Calculated properties

compound & symmetry & system & functional & transition level above valence band (0/-1) [eV] & transition level below conduction band (0/-1) [eV] \\
\hline
Cu2ZnIn2S5 & Cm & Zn on In's site, site 2a at 0.8 0 0.82 & HSE & 0.09 & 1.07 \\